crystal & case & method & remark & result \\
\hline
am-SiO$_2$ with a surface OH concentration of 4.1 per nm² & C atom (in a molecule with no bond to the surface; bonded to H, 2 C and Ru; one of 5 alike) of intact adsorbed RuCpEt(CO)2, adsorbed at an areal density of 0.69/nm² & HSE06 ΔSCF on r²SCAN+rVV10 geometries & its lab check passed, but had no case like this; one small patch, and a learned potential made the glass; the surface is metastable, as it has a lower form & core-level C 1s binding energy (from the vacuum level of the adsorbate-free surface, calibrated to one measured line) 290.23 eV \\
Ir(111) surface with a 1/4 ML (2×2) oxygen overlayer in fcc hollow sites & C atom (in C9H15Pt; bonded to 2 H and C, and to Ir of the surface) of the adsorbed product of the step Pt(MeCp)Me3 → C9H15Pt* + H* (Pt(MeCp)Me3 dissociates at a C-H bond of the ring's methyl), adsorbed at an areal density of 0.98/nm² & PBEsol ΔSCF on r²SCAN+rVV10 geometries & its lab check passed, but had no case like this; the product may have lower forms & core-level C 1s binding energy (from the Fermi level, calibrated to one measured line) 283.70 eV \\
NH$_2$/H-terminated AlN(10$\bar{1}$0) (one NH$_2$ on each top-layer Al, one H on each top-layer N) & C atom (in C2H5Al; bonded to 3 H and C) of the adsorbed product of the step N-H* + N-AlEt2* → (N)2AlEt* + C2H6 (earlier: AlEt3 monomer binds at N-H and loses Et as C2H6), adsorbed at an areal density of 1.08/nm² & r²SCAN ΔSCF on r²SCAN+rVV10 geometries & its lab check passed, but had no case like this; the product may have lower forms & core-level C 1s binding energy (from the vacuum level of the adsorbate-free surface, calibrated to one measured line) 289.10 eV \\
pristine Ru(0001) & C atom (in C3H7Cl2Si; bonded to 2 H, C and Si) of reacted Si(nPr)Cl3 (split into C3H7Cl2Si (on Ru) and Cl (on Ru)), adsorbed at an areal density of 0.99/nm² & PBEsol ΔSCF on r²SCAN+rVV10 geometries & its lab check passed, but had no case like this; other products may be lower & core-level C 1s binding energy (from the Fermi level, calibrated to one measured line) 284.03 eV \\
am-InGaZnO$_4$ with a surface OH concentration of 6.9 per nm² & C atom (bonded to H, 2 C and Hf; one of 5 alike) of intact adsorbed HfCp(NMe2)3, adsorbed at an areal density of 0.86/nm² & PBEsol ΔSCF on r²SCAN+rVV10 geometries & its lab check passed, but had no case like this; one small patch, and a learned potential made the glass; the surface is metastable, as it has a lower form & core-level C 1s binding energy (from the vacuum level of the adsorbate-free surface, calibrated to one measured line) 289.50 eV \\
clean RuAl(110) & C atom (bonded to H, 2 C and Mg; one of 4 alike) of intact adsorbed MgCp2, adsorbed at an areal density of 1.00/nm² & r²SCAN ΔSCF on r²SCAN+rVV10 geometries & its lab check passed, but had no case like this; partly dissociated, with a bond stretched by over 18%; at best metastable, as a reacted form is lower & core-level C 1s binding energy (from the Fermi level, calibrated to one measured line) 284.09 eV \\
pristine Mo(110) & C atom (in C6H18N3Ti; bonded to 3 H and N; C-N 1.46 Å; one of 5 alike) of the adsorbed product of the step Ti(NMe2)4 → Ti(NMe2)3* + NMe2*, adsorbed at an areal density of 0.89/nm² & r²SCAN ΔSCF on r²SCAN+rVV10 geometries & its lab check passed, but had no case like this; the product may have lower forms & core-level C 1s binding energy (from the Fermi level, calibrated to one measured line) 285.68 eV \\
gaseous diethyl ether (Et2O) & C atom (bonded to 3 H and C; one of 2 alike), in the isolated-molecule limit & r²SCAN ΔSCF on r²SCAN+rVV10 geometries & - & core-level C 1s binding energy (from the vacuum level, calibrated to one measured line) 290.62 eV; core-level C 1s binding-energy shift (relative to C bonded to 4 H in gaseous CH4) -0.22 eV; initial-state part of the C 1s shift (relative to C bonded to 4 H in gaseous CH4) 0.24 eV; final-state (screening) part of the C 1s shift (relative to C bonded to 4 H in gaseous CH4) -0.46 eV \\
silicon (100) surface in the 2×1 reconstruction with one chlorine atom bonded to each dimer atom & C atom (in CH3; bonded to 3 H, and to Si of the surface) of reacted InMe3 (split into C2H6ClIn (with Cl from the slab, with no bond to the surface) and CH3 (on Si)), adsorbed at an areal density of 0.85/nm² & r²SCAN ΔSCF on r²SCAN+rVV10 geometries & its lab check passed, but had no case like this; other products may be lower & core-level C 1s binding energy (from the vacuum level of the adsorbate-free surface, calibrated to one measured line) 289.41 eV \\
pristine Cu(111) & C atom (in C6H18N3Ti; bonded to 3 H and N; one of 6 alike) of the adsorbed product of the step Ti(NMe2)4 → Ti(NMe2)3* + NMe2*, adsorbed at an areal density of 1.14/nm² & r²SCAN ΔSCF on r²SCAN+rVV10 geometries & its lab check passed, but had no case like this; the product may have lower forms & core-level C 1s binding energy (from the Fermi level, calibrated to one measured line) 285.53 eV \\
am-Al$_2$O$_3$ with a surface OH concentration of 7.2 per nm² & C atom (bonded to N and 2 C; one of 2 alike) of intact adsorbed benzotriazole, adsorbed at an areal density of 0.90/nm² & PBEsol ΔSCF on r²SCAN+rVV10 geometries & its lab check passed, but had no case like this; one small patch, and a learned potential made the glass; the surface is metastable, as it has a lower form & core-level C 1s binding energy (from the vacuum level of the adsorbate-free surface, calibrated to one measured line) 291.36 eV \\
hydroxylated MgO(111), with 13.1 bridging OH per nm² & C atom (in C6H6N; bonded to N and 2 C) of the adsorbed product of the step OH* + aniline → NHPh* + H2O, coverage 1.09 per nm² & r²SCAN ΔSCF on r²SCAN+rVV10 geometries & the product may have lower forms & core-level C 1s binding energy (from the vacuum level of the adsorbate-free surface, calibrated to one measured line) 288.41 eV \\
gaseous tris(acetylacetonato)indium (In(acac)3) & C atom (bonded to O and 2 C; one of 6 alike), in the isolated-molecule limit & RPBE ΔSCF on r²SCAN+rVV10 geometries & its lab check passed, but lacked some of these elements & core-level C 1s binding energy (from the vacuum level, calibrated to one measured line) 291.99 eV; core-level C 1s binding-energy shift (relative to C bonded to 4 H in gaseous CH4) 1.14 eV \\
pristine Co(0001) & C atom (bonded to H, C and N, and to Co of the surface; one of 2 alike) of intact adsorbed pyrrole, adsorbed at an areal density of 1.19/nm² & PBEsol ΔSCF on r²SCAN+rVV10 geometries & its lab check passed, but had no case like this & core-level C 1s binding energy (from the Fermi level, calibrated to one measured line) 285.42 eV \\
pristine W(110) & C atom (in C6H15O3Si; bonded to 2 H, O and C; C-O 1.43 Å, C-C 1.51 Å) of reacted Si(OEt)4 (split into C6H15O3Si (on W) and C2H5O (on W)), adsorbed at an areal density of 0.88/nm² & r²SCAN ΔSCF on r²SCAN+rVV10 geometries & its lab check passed, but had no case like this; other products may be lower; the hole is probably overscreened in this small cell & core-level C 1s binding energy (from the Fermi level, calibrated to one measured line) 286.49 eV \\
hydroxylated monoclinic HfO2(-111), with 2.3 terminal OH and 2.3 bridging OH per nm² & C atom (bonded to 2 F and C, and to O of the surface) of intact adsorbed hexafluorobutadiene, coverage 0.76 per nm² & PBEsol ΔSCF on r²SCAN+rVV10 geometries & its lab check passed, but had no case like this; a bond of the surface opens & core-level C 1s binding energy (from the vacuum level of the adsorbate-free surface, calibrated to one measured line) 295.32 eV \\
bare monoclinic ZrO2(-111) & C atom (bonded to 2 O and C, and to O of the surface) of intact adsorbed acetic acid, coverage 0.75 per nm² & r²SCAN ΔSCF on r²SCAN+rVV10 geometries & its lab check passed, but had no case like this; at best metastable, as a reacted form is lower & core-level C 1s binding energy (from the vacuum level of the adsorbate-free surface, calibrated to one measured line) 294.45 eV \\
clean TiN(100) & C atom (bonded to 2 H and 2 C; one of 2 alike) of intact adsorbed (benzene)(1,3-cyclohexadiene)ruthenium, adsorbed at an areal density of 0.86/nm² & r²SCAN ΔSCF on r²SCAN+rVV10 geometries & its lab check passed, but had no case like this; partly dissociated, with a bond stretched by over 18%; the hole is probably overscreened in this small cell; a charge-transfer final state, so the main line may lie higher & core-level C 1s binding energy (from the Fermi level, calibrated to one measured line) 285.70 eV \\
gaseous pyridine & C atom (bonded to H and 2 C; the lower in binding energy of 2 such; one of 2 alike), isolated molecule & PBEsol ΔSCF on r²SCAN+rVV10 geometries & - & core-level C 1s binding energy (from the vacuum level, calibrated to one measured line) 290.81 eV; core-level C 1s binding-energy shift (relative to C bonded to 4 H in gaseous CH4) -0.03 eV \\
gaseous (1,5-cyclooctadiene)(ethylcyclopentadienyl)iridium (Ir(EtCp)(cod)) & C atom (bonded to H, 2 C and Ir; C-C 1.44 to 1.53 Å, C-Ir 2.11 Å; one of 4 alike), in the isolated-molecule limit & RPBE ΔSCF on r²SCAN+rVV10 geometries & its lab check passed, but lacked some of these elements & core-level C 1s binding energy (from the vacuum level, calibrated to one measured line) 289.26 eV; core-level C 1s binding-energy shift (relative to C bonded to 4 H in gaseous CH4) -1.58 eV \\
β-Si3N4(0001) with 6.0 NH2 and 6.0 NH per nm² & C atom (in C3H7Cl2Si; bonded to 3 H and C) of the adsorbed product of the step N-H* + Si(nPr)Cl3 → N-Si(nPr)Cl2* + HCl, coverage 0.67 per nm² & r²SCAN ΔSCF on r²SCAN+rVV10 geometries & its lab check passed, but had no case like this; the product may have lower forms & core-level C 1s binding energy (from the vacuum level of the adsorbate-free surface, calibrated to one measured line) 289.20 eV \\
gaseous di-sec-butylamine (HNsBu2) & C atom (bonded to H, N and 2 C; one of 2 alike), in the isolated-molecule limit & r²SCAN ΔSCF on r²SCAN+rVV10 geometries & - & core-level C 1s binding energy (from the vacuum level, calibrated to one measured line) 290.98 eV; core-level C 1s binding-energy shift (relative to C bonded to 4 H in gaseous CH4) 0.14 eV; initial-state part of the C 1s shift (relative to C bonded to 4 H in gaseous CH4) 1.23 eV; final-state (screening) part of the C 1s shift (relative to C bonded to 4 H in gaseous CH4) -1.09 eV \\